Calculated properties

SrCuNi2F8 (Cmmm)
functional: r2SCAN+U
single-crystal elastic constant C44: 9.6 GPa
single-crystal elastic constant C55: 41.6 GPa
single-crystal elastic constant C66: 8.6 GPa

BaCaIr2Si2 (P4mm)
functional: r2SCAN+rVV10
single-crystal elastic constant C11: 176 GPa
single-crystal elastic constant C12: 57.4 GPa
single-crystal elastic constant C13: 23.5 GPa
single-crystal elastic constant C33: 25.5 GPa
single-crystal elastic constant C44: 25.5 GPa
single-crystal elastic constant C66: 92.3 GPa

intermetallic BaHg2 (P6/mmm, hexagonal)
functional: r²SCAN
single-crystal elastic constant C11: 54.3 GPa
single-crystal elastic constant C12: 37.6 GPa
single-crystal elastic constant C13: 22.1 GPa
single-crystal elastic constant C33: 20.7 GPa
single-crystal elastic constant C44: 4.4 GPa

intermetallic NiCu2 (C2/m, monoclinic)
functional: r²SCAN
single-crystal elastic constant C46: 4.6 GPa

C10H6CuN6O8 (P-1, triclinic)
functional: r2SCAN+rVV10
single-crystal elastic constant C44: 10.5 GPa
single-crystal elastic constant C55: 18.2 GPa
single-crystal elastic constant C66: 10.5 GPa
single-crystal elastic constant C14: 3.8 GPa
single-crystal elastic constant C15: 2.2 GPa
single-crystal elastic constant C16: -1.7 GPa

bismuth chromium fluoride (BiCrF6) (R-3, rhombohedral)
functional: r2SCAN+U
single-crystal elastic constant C15: -12.1 GPa

manganese gallium carbide (Mn6Ga2C) (P4/mmm, tetragonal)
functional: r²SCAN
single-crystal elastic constant C11: 205 GPa
single-crystal elastic constant C12: 51.5 GPa
single-crystal elastic constant C13: 68.5 GPa
single-crystal elastic constant C33: 129 GPa
single-crystal elastic constant C44: 76.8 GPa
single-crystal elastic constant C66: 76.6 GPa

Li2VSiO5 (P4/nmm)
functional: r2SCAN+U
single-crystal elastic constant C11: 259 GPa
single-crystal elastic constant C12: 69.8 GPa
single-crystal elastic constant C13: 74.1 GPa
single-crystal elastic constant C33: 129 GPa
single-crystal elastic constant C44: 67.7 GPa
single-crystal elastic constant C66: 72.8 GPa